ordered Sn₀.₅Ge₀.₂₅Si₀.₂₅O₂ [Pmmm, No. 47] was studied in vdW-DF-C09, where its m_e* equals 0.19 m_e.
Na2BiSbO6 [R3] (-0.5% biaxial strain in the (0001) plane) was studied in SCAN, where its m_e* equals 0.45 m_e.
ordered Sn₀.₂₅Si₀.₇₅O₂ [Imm2, No. 44] was studied in PBEsol, where its m_e* equals 0.37 m_e.
ordered In₀.₅GaAl₀.₅O₃ [Cm, No. 8] (+3% uniaxial strain along [010]) was studied in LDA, where its m_e* equals 0.25 m_e.
HgGeSe₂ [Pmn2₁, No. 31] (+2.4% biaxial strain in the (001) plane) was studied in PBE (remark: doubtful: it relaxed to a cell whose proportions differ from the given one's by over 8%), where its m_e* equals 0.37 m_e.
ordered WS₁.₂₅Se₀.₇₅ [P3m1, No. 156] (-3% biaxial strain in the (0001) plane, other dimensions held) was studied in PBE+D3(BJ), where its m_e* equals 0.43 m_e.
InGa3Se2S2 [P3m1] (+3.6% biaxial strain in the (10-10) plane, other dimensions held) was studied in PBE+D3(BJ), where its m_e* equals 0.16 m_e.
Ba₂SrTi₃O₉ [Cmmm, No. 65] was studied in r²SCAN, where its m_e* equals 0.63 m_e.